Calculated properties

| Formula | Symmetry | Case | Theory | Remark | Energy relative to the Pmmm ordering [meV atom⁻¹] |
|---|---|---|---|---|---|
| Pb₃SnSSe₂Te | Pmm2 | - | PBEsol | - | 5.658 |
| AlIn₃Sc₂N₆ | Fmmm | ordered Fmmm structure with 67% unlike-atom pairs | PBEsol | doubtful: it includes the strain energy of another functional's geometry | -1.669 |
| CuNi₂Ir | I4/mmm | - | SCAN | doubtful: it includes the strain energy of another functional's geometry | -14.31 |
| GaSc₃N₄ | C2/c | - | PW91 | doubtful: it includes the strain energy of another functional's geometry | 3.010 |
| CdMg₃F₈ | Cmcm | - | SevenNet-l3i5 (machine-learned potential) | - | -20.40 |
| Cd₂Ni₃Co₃N₂ | P-4m2 | - | BLYP | doubtful: it includes the strain energy of another functional's geometry | 2.007 |
| Ca₆As₂Cl₃Br₃ | P4mm | - | PBEsol | - | -2.555 |
| GeHf₃O₈ | Amm2 | - | PBE | - | -3.764 |
| Pb₂Cs₂Cl₃Br₃ | P4mm | - | PBEsol | - | 4.426 |
| AlIn₂ScN₄ | Pmm2 | - | PBE | - | -39.76 |
| Rb₃NaH₄ | C2 | - | r2SCAN | - | -8.047 |
| Ti2CN | Pmmm | P4/mmm order | MACE-MPA-0 (machine-learned potential) | - | -9.272 |